Relaxed structures from a DFT study of gaseous S(OtBu)2; name: bis(tert-butoxo)sulfur

They can include metastable forms and fragments. An ion may have rearranged or come apart. Learned potentials proposed many of the starting structures.

The neutral form of S(OtBu)2 (8 C, 18 H, 2 O and 1 S atoms, singlet), relaxed in ωB97X-D3(BJ):
29
pbc="F F F"
S 1.243 -0.507 0.823
C -0.815 1.807 1.092
C 0.587 2.062 0.544
C 1.54 2.53 1.641
C 0.552 3.052 -0.616
O 1.125 0.844 -0.074
H -1.235 2.746 1.485
H -1.477 1.428 0.3
H -0.793 1.068 1.906
H 1.601 1.784 2.448
H 1.183 3.477 2.075
H 2.548 2.691 1.23
H 1.56 3.189 -1.034
H 0.177 4.03 -0.273
H -0.109 2.683 -1.415
C -1.92 -2.502 -0.286
C -0.453 -2.117 -0.456
C -0.227 -1.382 -1.775
C 0.456 -3.336 -0.331
O -0.212 -1.217 0.679
H -2.559 -1.607 -0.339
H -2.226 -3.201 -1.079
H -2.079 -2.985 0.69
H -0.484 -2.045 -2.616
H -0.855 -0.481 -1.83
H 0.824 -1.076 -1.882
H 1.514 -3.041 -0.4
H 0.291 -3.841 0.633
H 0.244 -4.052 -1.141

The cation of S(OtBu)2 (8 C, 18 H, 2 O and 1 S atoms, charge +1, doublet), relaxed in ωB97X-D3(BJ):
29
pbc="F F F"
S 0.39 -0.533 1.241
C 1.017 2.606 1.576
C 1.451 1.773 0.382
C 2.815 1.123 0.558
C 1.315 2.507 -0.939
O 0.395 0.652 0.241
H 1.692 3.47 1.666
H -0.007 2.982 1.443
H 1.077 2.036 2.516
H 2.904 0.589 1.518
H 3.58 1.913 0.557
H 3.039 0.434 -0.27
H 1.572 1.853 -1.785
H 2.007 3.362 -0.94
H 0.293 2.889 -1.073
C -2.335 -0.733 -0.916
C -1.549 -1.84 -0.242
C -0.382 -2.355 -1.064
C -2.424 -2.945 0.314
O -0.962 -1.208 1.067
H -1.68 0.073 -1.273
H -2.859 -1.161 -1.785
H -3.089 -0.317 -0.234
H -0.789 -2.868 -1.948
H 0.261 -1.539 -1.427
H 0.218 -3.085 -0.5
H -1.827 -3.695 0.853
H -3.19 -2.538 0.989
H -2.933 -3.444 -0.525

The anion of S(OtBu)2 (8 C, 18 H, 2 O and 1 S atoms, charge -1, doublet), relaxed in ωB97X-D3(BJ):
29
pbc="F F F"
S 0.597 -0.268 0.446
C -0.841 2.626 0.591
C 0.688 2.536 0.741
C 1.059 2.42 2.23
C 1.335 3.799 0.15
O 1.2 1.447 0.006
H -1.25 3.507 1.119
H -1.105 2.7 -0.477
H -1.305 1.713 0.993
H 0.627 1.498 2.647
H 0.691 3.288 2.808
H 2.155 2.363 2.337
H 2.432 3.733 0.237
H 0.993 4.714 0.668
H 1.082 3.881 -0.92
C -1.626 -3.671 -0.369
C -0.573 -2.588 -0.656
C -0.965 -1.82 -1.931
C 0.803 -3.249 -0.847
O -0.571 -1.73 0.464
H -2.612 -3.202 -0.219
H -1.7 -4.399 -1.198
H -1.362 -4.212 0.555
H -1.02 -2.491 -2.807
H -1.947 -1.34 -1.788
H -0.226 -1.029 -2.125
H 1.565 -2.473 -1.015
H 1.078 -3.805 0.064
H 0.801 -3.948 -1.703
